According to r²SCAN, tetragonal ZrNbC2 (space group P4/mmm, no. 123) has a C_abs/V of a small sphere in water (400–700 nm) of 11 μm²/μm³ and a C_abs/V of a small sphere in water (700–1350 nm) of 12 μm²/μm³.

According to r2SCAN+rVV10, trigonal SrZn2Bi2 (space group P-3m1, no. 164) has a reflectivity for light of wavelength 450 nm of 52 %, a reflectivity for light of wavelength 550 nm of 46 %, a reflectivity for light of wavelength 633 nm of 44 % and a reflectivity for light of wavelength 650 nm of 44 %.

At the HSE level, monoclinic C14H12N2O5S (space group P21, no. 4) shows a theoretical direct gap Eg^dir of 3.34 eV and a theoretical band gap including spin-orbit coupling of 3.34 eV.

At the r²SCAN level, monoclinic Rh2CuZn (space group C2/m, no. 12) shows a g(EF) of 0.83 per eV per atom.

According to r²SCAN, rhombohedral Ta3V3Rh2 (space group R32, no. 155) has a (ρλ)_max (worst transport axis) of 16.4 ×10⁻¹⁶ Ω m².

According to r²SCAN, rhombohedral Bi6SnO12 (space group R-3, no. 148) has an E_form of -1.24 eV/atom.

According to r²SCAN, tetragonal Ca4SnS5 (space group I4/mmm, no. 139) has an elastic constant C11 of 113 GPa, an elastic constant C12 of 46.8 GPa, an elastic constant C13 of 22.8 GPa, an elastic constant C33 of 135 GPa, an elastic constant C44 of 28.3 GPa and an elastic constant C66 of 57.8 GPa.

According to r²SCAN, monoclinic Na3GaCr2S6 (space group C2/m, no. 12) has an average Bader volume of Na of 8.9 Å3, an average Bader volume of Ga of 10.4 Å3, an average Bader volume of Cr of 9.8 Å3 and an average Bader volume of S of 26.6 Å3.

At the r²SCAN level, Ti2Ga3 (space group Fdd2) shows a PDOS(EF) of titanium 3d orbitals per eV per atom of Ti of 0.98, a PDOS(EF) of gallium 4s orbitals per eV per atom of Ga of 0.012 and a PDOS(EF) of gallium 4p orbitals per eV per atom of Ga of 0.12.

According to r2SCAN+U+rVV10, KBiNiBr6 (space group P312) has an average volume per atom of 32.9 Å^3/atom.

At the HSE level, hydrazine borane (BN2H7) shows a theoretical bandgap energy of 7.30 eV.

According to r2SCAN+rVV10, C13H12Cl2N4OPb (space group P-1) has an elastic constant C44 of 23.1 GPa, an elastic constant C55 of 9.8 GPa, an elastic constant C66 of 7.4 GPa, an elastic constant C14 of -5.6 GPa, an elastic constant C15 of 4.5 GPa and an elastic constant C16 of -5.0 GPa.

At the r²SCAN level, HfMnGe (space group P-62m) (remark: metallic, and in good metals electrons carry most of the heat) shows a Pugh's ratio B/G of 1.51, a longitudinal elastic wave velocity (vl) of 4.78 km/s, a transverse speed of sound of 2.83 km/s, a vm of 3.14 km/s, a TD of 366 K and a κL,min of 0.89 W m-1 K-1.

At the r2SCAN+U+rVV10 level, monoclinic NiFeBr6 (space group C2/m, no. 12) shows a total magnetic moment per atom of 0.00 Bohr magnetons per atom.

According to r2SCAN shifted to the HSE06 gap, 19H-SiC has a static refractive index n(0) of 2.50, a high-frequency dielectric constant ε∞ of 6.25, a refractive index at a wavelength of 589 nm of 2.57, a birefringence in the long-wavelength limit of 0.039, a birefringence Δn at 589 nm of 0.046 and an Abbe no. of 31. In the lab, SiC (moissanite) shows a refractive index of 2.65 (single crystal, synthetic gemstone). In the lab, SiC (phase not stated) shows an electronic permittivity of 6.52 (300 K) and a size of the birefringence of 0.043 (single crystal, at 589 nm).

At the r²SCAN level, Sc5MgCu4 (space group P4/mmm) shows an average net Bader charge per Sc atom of 1.39 e, an average net Bader charge per Mg atom of -0.27 e and an average net Bader charge per Cu atom of -1.67 e.